Calculated properties

Compound & Symmetry & System & Method & Remark & Ionization energy [eV] \\
\hline
Ta$_2$O$_5$(010) surface & Cmmm & 13.0 Å film & PBE & - & 5.55 \\
Ba$_2$HF$_3$(11$\bar{2}$0) surface & R3m & 6.6 Å film & PBE+D3(BJ) & - & 3.52 \\
Ga3P2Sb & Imm2 & (010) surface, 18.2 Å film & RPBE & - & 4.39 \\
Ni$_3$Cl$_5$Br & Cm & sheet, 2 layers & rev-vdW-DF2 & doubtful & 6.50 \\